First-principles data

According to DFT-PBEsol, Ga3Al5N8 [#156] has a computed band gap of 2.96 eV. According to DFT-PBEsol, Pb4CdSTe4 [R-3m] (at 8 GPa) (remark: doubtful: the gap is so narrow that the bands may be crossed or inverted) has a computed smallest direct gap of 0.335 eV.